| Compound | Symmetry | System | Theory | Remark | Result |
|---|---|---|---|---|---|
| InScO3 | P63/mmc | +1.5% biaxial strain in the (0001) plane | GGA-PBEsol | - | calculated smallest direct gap 2.198 eV |
| ZrMo3N4 | Cmmm, no. 65 | - | PET-OMat-S (machine-learned potential) | - | lowest optical phonon at the zone centre (negative if imaginary) -275.4 cm⁻¹ |
| GeSiO4 | C2221 | - | WC | - | hole mass (harmonic mean over directions) 2.569 m_e |
| ordered Sn0.75Si0.25O2 | Pmmm, no. 47 | (010) biaxial strain, ε = +1% | HSEsol | - | calculated smallest direct gap 2.275 eV |
| IrPtCoAl3 | P4mm, no. 99 | under uniaxial strain of +1.6% in the [100] direction | GGA-PBEsol | - | lattice constant c 9.399 Å; density 11.16 g/cm³; mean distance to the nearest neighbour 2.541 Å; shortest distance from Ir to its first shell of neighbours 2.586 Å; longest distance from Ir to its first shell of neighbours 3.000 Å; mean transverse strain -0.632 % |
| Na6SbAsO8 | P23 | - | DFT-LDA | - | calculated smallest direct gap 2.562 eV |
| BaSrTi2O6 | Amm2, no. 38 | (001) biaxial strain, ε = -1.5% | GGA-PBE | doubtful | mean electron effective mass 0.69 electron masses |
| La2YLuO6 | Pm, no. 6 | under uniaxial strain of -2.4% in the [010] direction | GGA-PBE | - | volume 15.0 Å³ per atom |